DFT results

- MgGeF4 [Amm2]: HISS calculated energy gap 5.84 eV
- ordered Ba0.5Ca0.5S [P6_3/mmc]: MACE-MPA-0+D3(BJ) (machine-learned potential) average volume per atom 27.2 Å³ per atom
- Pd3Au2Sn [P2/m]: HSE06 density of states N(E) averaged over approximately E_F ± 0.4 eV 0.246 states/eV per atom
- La4P3Se [I4/mmm]: optB86b-vdW average volume per atom 27.4 Å³ per atom
- CaHfTiPt2 [I-4m2]: r2SCAN+SOC E_f -0.91 eV atom⁻¹
- RbBaAs [P6_3/mmc]: PET-OMat-S (machine-learned potential) bulk modulus B 24 GPa
- V5RuGa2 [P-4m2]: r2SCAN average volume per atom 13.3 Å³ per atom
- CoInSb [F-43m]: MACE-MPA-0 (machine-learned potential) E_f -0.05 eV atom⁻¹
- RuAg [Pmma]: HSE06 calculated energy gap 0.00 eV
- Au2CdSiSe3Te [Cm]: PET-OMat-S (machine-learned potential) (remark: without LO-TO splitting) top zone-centre optical mode 372 1/cm
- MgF2 [Pa-3]: HSE06 calculated energy gap 9.35 eV; vs experimental value: MgF2 (P42/mnm): band gap = 12.2 eV
- Ta3Pd2 [I4/mmm], -1% isotropic strain within the (001) plane: r2SCAN average volume per atom 16.6 Å³ per atom